Calculated properties

At the PBEsol ΔSCF on r2SCAN+rVV10 geometries level, a surface Mo atom (bonded to O and 10 Mo, and to Cl of the adsorbate; 1.1 Å below the adsorbate-free surface's top heavy atom) beside intact adsorbed MoOCl4 on Mo(110) with half a monolayer of O adsorbed at three-fold hollows in a (2×1) pattern (surface coverage 0.89 nm⁻²) (remark: its lab check passed, but had no case like this; partly dissociated, with a bond stretched by over 18%; at best metastable, as a reacted form is lower) shows a BE(Mo 3d5/2) relative to the Fermi edge with single-line experimental calibration of 228.15 eV and a Mo 3d5/2 relative binding energy (substrate line set to zero) of 0.25 eV.
At the HSE06 ΔSCF on r2SCAN+rVV10 geometries level, a Mo atom (in a molecule with no bond to the surface; bonded to 4 N) of intact adsorbed Mo(NtBu)2(NMe2)2 on α-cristobalite SiO2(101) slab terminated by 2.4 Me3SiO and 2.4 OH groups per nm² of surface (surface coverage 0.61 nm⁻²) (remark: its lab check passed, but had no case like this; one of several forms of this termination; its calibration, in a metal, may not carry over; less sure for a transition metal in a compound) shows a Mo 3d5/2 core-level binding energy (CLBE, from the surface's pre-adsorption vacuum level, aligned to one measured peak) of 235.13 eV.